Calculated properties

Compound & Space group & System & Functional & Density of states N(E) averaged over approximately EF ± 0.2 eV [states/eV per atom] & DOS spin polarization near EF [%] & Largest atomic spin magnetic moment [μ_B] & E_strain [meV atom⁻¹] & Average in-plane normal stress (+ tensile, − compressive) [GPa] \\
\hline
Co2CaSrO5 & Pmmm & biaxially strained by -0.8% in the (001) plane & DFT-PBEsol & 0.628 & -86.79 & 2.007 & 1.396 & -2.417 \\